DFT results

r²SCAN molecular dynamics predicts that the recoil ejection of Br from the surface of clean Al(110) + 2.2 Br/nm² (kick along the outward normal to the Br atom, which has 1 Br-Al bond to the surface and is outermost, 0.90 nm² cell at 0 K, one trajectory after a recoil of 3.346 eV, the departing fragment being the kicked atoms with any ligands that hung on them, less any that have broken away) has a force pulling the departing fragment back (at 290.59 fs) of 1.97 eV/Å.
r²SCAN molecular dynamics gives the recoil ejection of HfCl from the surface of chlorinated monoclinic HfO2(-111), with 2.3 terminal Cl and 6.9 bridging Cl per nm² (kick along the outward normal to the group HfCl as a whole with ligands that it shared with its neighbours, which has 4 Hf-O, 2 Hf-Cl and 2 Cl-Hf bonds to the surface and whose Hf lies 2.16 Å below the highest atom, 1.31 nm² cell at 0 K, one trajectory after a recoil of 22.87 eV, the departing fragment being the kicked atoms with any ligands that hung on them, less any that have broken away) (remark: may be off, as the trajectory didn't conserve energy well) a force pulling the departing fragment back (at 113.14 fs) of -2.35 eV/Å, a force pulling the departing fragment back (at 149.85 fs) of -5.68 eV/Å, a force pulling the departing fragment back (at 191.74 fs) of -5.57 eV/Å, a force pulling the departing fragment back (at 234.13 fs) of -2.33 eV/Å, a force pulling the departing fragment back (at 273.16 fs) of 2.80 eV/Å and a force pulling the departing fragment back (at 316.35 fs) of -0.55 eV/Å.
r²SCAN molecular dynamics predicts that the recoil ejection of Si from the surface of alpha-cristobalite SiO2 (101) (chlorine coverage: 4.9 atoms/nm²) (kick along the outward normal to the Si atom, which has 4 Si-O bonds to the surface and lies 3.37 Å below the highest atom, 1.63 nm² cell at 0 K, one trajectory after a recoil of 28.59 eV, the departing fragment being the kicked atoms with any ligands that hung on them, less any that have broken away) has a force pulling the departing fragment back (at 3.95 fs) of 13.54 eV/Å, a force pulling the departing fragment back (at 8.39 fs) of 5.23 eV/Å, a force pulling the departing fragment back (at 13.17 fs) of 6.56 eV/Å, a force pulling the departing fragment back (at 17.52 fs) of 8.04 eV/Å, a force pulling the departing fragment back (at 23.6 fs) of 6.95 eV/Å and a force pulling the departing fragment back (at 31.13 fs) of 4.21 eV/Å.
r²SCAN molecular dynamics gives the recoil ejection of SO2 from the surface of single-layer MoS2 loaded with 11.5 nm⁻² of added O (outward normal recoil of the entire SO2 group, E = 2.747 eV (2 S-O bonds to the substrate, S depth 3.55 Å from the topmost atom), 1.40 nm² lateral cell, 0 K, 1 trajectory, ejected fragment = kicked atoms + ligands carried along − any that split off) (remark: may be off, as the trajectory didn't conserve energy well) a force pulling the departing fragment back (at 377.03 fs) of 0.49 eV/Å.